Simulation summary

When ordered In<sub>0.5</sub>Al<sub>0.5</sub>As(11-20) surface (P3m1) (film thickness 4.1 Å) is calculated with HSEsol, the electron affinity (EA) is 3.46 eV.
We ran r²SCAN on Na<sub>2</sub>PtH<sub>6</sub>(110) surface (Fm-3m) (film thickness 7.7 Å) and found that its electron affinity (EA) is 2.31 eV.
When a (100)-oriented surface of anhydrite (CaSO<sub>4</sub>) (Cmcm) (film thickness 7.0 Å) is calculated with GGA-PBEsol, the electron affinity (EA) is 1.76 eV.
When a two-dimensional (2D) nanosheet of ordered WS<sub>1.5</sub>Te<sub>0.5</sub> (Pmn2<sub>1</sub>) (1-layer) is calculated with r²SCAN+D3(BJ) (remark: doubtful), the electron affinity (EA) is 4.31 eV.
When the (0001) surface of ilmenite-type MgGeO3 (R-3) (18.6 Å film) is calculated with GGA-PBEsol, the electron affinity (EA) is 2.25 eV.
When ordered Mg<sub>0.5</sub>Zn<sub>0.5</sub>O(010) surface (Cm) (film thickness 8.2 Å) is calculated with r²SCAN, the electron affinity (EA) is 3.24 eV.
When theta-Al<sub>2</sub>O<sub>3</sub>(100) surface (film thickness 11.5 Å) is calculated with HSE, the electron affinity (EA) is 2.03 eV. Experiment gives Al2O3 (phase not stated) an electron affinity of 1.92 eV.
When Na<sub>6</sub>SbBi(11-20) surface (P-6m2) (film thickness 5.4 Å) is calculated with GGA-PBEsol, the electron affinity (EA) is 2.55 eV.